Simulation summary

According to ωB97X-D3(BJ), gaseous AlClBr2⁻ (doublet, anion of: dibromochloroaluminium) has a distance between the aluminum and chlorine atoms of 2.184 angstrom, a centre-to-ligand Al–Br distance of 2.359 angstrom, a θ_Br-Al-Br of 107 °, a smallest ∠(Br–Al–Cl) of 107 ° and a max. bond angle Br-Al-Cl of 108 °.
According to ωB97X-D3(BJ), the product complex for the gas-phase ligand-exchange reaction MoOCl₃ + AlI₃ → MoOCl₂I + AlClI₂ (spin multiplicity 2) has an Al-Cl bond distance (bond that forms during the reaction) of 2.08 angstrom and an Al-Cl Mayer bond order (bond formed by the reaction) of 1.24.
According to ωB97X-D3(BJ), an intermediate in the gas-phase formation of CuH and Al(CH₃)₂Cl from CuCl and AlH(CH₃)₂ via ligand exchange (2S+1 = 1, both reactant-side and product-side bonds present) has an Al-Cl bond distance (bond that forms during the reaction) of 2.35 angstrom and an Al-Cl Mayer bond order (bond formed by the reaction) of 0.58.
According to ωB97X-D3(BJ), the exchange reaction MoOCl₄(g) + AlH₃(g) → MoH(O)Cl₃(g) + AlH₂Cl(g) has a length of the newly formed Al–Cl bond in the second product of 2.10 angstrom, a Mayer's bond order for the new aluminum-chlorine bond in the second-listed product of 1.18 and a q_Hirshfeld(Al) in product 2 of 0.52 e.
According to ωB97X-D3(BJ), an intermediate of the gas-phase ligand exchange NbCl5 + Al(N(CH3)2)3 → Nb(N(CH3)2)Cl4 + Al(N(CH3)2)2Cl (singlet, with both the old and the new bonds) has an Al-Cl bond distance (bond that forms during the reaction) of 2.26 angstrom and an Al-Cl Mayer bond order (bond formed by the reaction) of 0.64.